DFT results

Q: What does r²SCAN+rVV10 give for the etch step (*N)2SiF2 + H2O(g) → (*N)SiF2(OH) + *NH (H2O breaking the Si-N back bond; once the site has reacted with 1 HF; the site also has a dative bond to *NH) on amorphous Si3N4 substrate covered with NH2 at 4.3 per nm² and NH at 4.3 per nm² (at the Si that starts bonded to F at 1.64, F at 1.68, N at 1.86, N at 1.96 and N at 1.97 Å, whose 1.96 Å bond breaks, 1.16 nm² cell) (remark: one patch of a glass that a learned potential made; one site of one small amorphous model; the saddle covers only a later part of the step; the surface is metastable, as it has a lower form)?
A: The barrier ZPE correction (referenced to the adsorbed initial state) is -0.02 eV and the zero-point correction to the barrier measured from the separated reactants is 0.06 eV.

Q: What does HSE06 (relaxed in HSE06) give for F on O's site in amorphous Ga-Zn oxide (Ga:Zn = 2:1) (at an O site originally bonded to Ga at 1.85 Å, Ga at 2.03 Å, Zn at 2.12 Å, Zn at 2.15 Å) (remark: a learned potential made the glass; not checked against measurements; one site in one model)?
A: The energy of the oxygen vacancy filling reaction with half a molecule of F2 (defect charge 0 unfilled and +1 filled, Fermi level at the conduction band minimum, negative if favoured) is -4.16 eV and the energy of the oxygen vacancy filling reaction with half a molecule of F2 (defect charge +2 unfilled and +1 filled, Fermi level at the conduction band minimum, negative if favoured) is -4.89 eV.